DFT results

Q: What does DFT-r2SCAN give for Pb$_{2}$GaNbO$_{6}$ in Cmc2$_{1}$?
A: The E$_{form}$ is -2.0 eV/atom.

Q: What does r2SCAN+rVV10 give for BaMnSi in P4/nmm?
A: The E$_{form}$ is -0.4 eV/atom.

Task: estimate the r2SCAN+rVV10 result for Ge$_{3}$Se$_{2}$Br$_{2}$ in C2/c.
Answer: E$_{form}$ -0.3 eV/atom

Task: estimate the r2SCAN+rVV10 result for AgGeBSe4 in Pc.
Answer: E$_{form}$ -0.2 eV/atom

Q: What does DFT-r2SCAN give for ReAuP$_{4}$ in C2/m?
A: The E$_{form}$ is -0.1 eV/atom.

Task: estimate the r2SCAN+rVV10 result for tantalum ditelluride (TaTe$_{2}$) in R3m.
Answer: E$_{form}$ -0.4 eV/atom

Task: estimate the r2SCAN+rVV10 result for BaAl$_{4}$O$_{7}$ in P-31c.
Answer: E$_{form}$ -3.4 eV/atom

Q: What does rev-vdW-DF2 give for La2SnBr2 in R-3m?
A: The E$_{form}$ is -1.5 eV/atom.